We ran PBEsol on the Ag2 K1 P1 Se4(100) surface (I-42m) (13.7-Å-thick slab) and found that its electron affinity is 3.75 eV.
When a two-dimensional crystal of ordered SnS0.5Se1.5 (Pmn2_1) (1 layer thick) is calculated with r2SCAN+rVV10 (remark: doubtful), the electron affinity is 5.19 eV.
When the (11-20) facet of Gadox (Gd2O2S) (3.8-Å-thick slab) is calculated with HSE06, the electron affinity is 1.86 eV.
When a neutral Pb antisite on the Cd site in a sheet of Cd1 Pb3 S1 Se3 (32 atoms/cell) is calculated with PBEsol (remark: doubtful), the electron affinity is 3.41 eV.
We ran PBEsol on the (110) surface of LiGaO2 (I-42d) (4.7 Å film) and found that its electron affinity is 3.37 eV.
We ran sX-LDA on the La2 Sb1 Te3(100) surface (P4/nmm) (8.8-Å-thick slab) and found that its electron affinity is 4.62 eV.
When a two-dimensional crystal of ordered HfS1.5Se0.5 (P2_1/m) (number of layers: 2) is calculated with rVV10, the electron affinity is 5.23 eV.
We ran HSE06 on the Cd2 Po1 S1(110) surface (I-42d) (6.7-Å-thick slab) and found that its electron affinity is 3.71 eV.